{"compound": "MgSiO3", "space_group": "C2/m, No. 12", "system": "(100)-oriented surface, 12.6 Å thick", "method": "PBE", "surface formation energy [J/m2]": 0.12}
{"compound": "wurtzite AlAs", "space_group": "P63mc, No. 186", "system": "(11-20)-oriented surface, 8.0 Å thick", "method": "RPBE+D3", "remark": "doubtful: it includes the strain energy of another functional's geometry", "surface formation energy [J/m2]": 0.80}
{"compound": "Rb2S3", "space_group": "Cmc21, No. 36", "system": "(100)-oriented surface, 3.7 Å thick", "method": "PBE+D3(BJ)", "remark": "doubtful: it includes the strain energy of another functional's geometry", "surface formation energy [J/m2]": 0.37}
{"compound": "V2Al5", "space_group": "P4/mbm, No. 127", "system": "(100)-oriented surface, 4.5 Å thick", "method": "PBEsol", "surface formation energy [J/m2]": 2.13}